{"formula": "GeW2O7", "sg": "P2_1, no. 4", "xc": "r2SCAN+U+rVV10", "max. atomic moment [μ_B]": 0.38, "J_s [T]": 0.00, "E(lowest non-FM order) − E(FM) [meV per magnetic atom]": -13}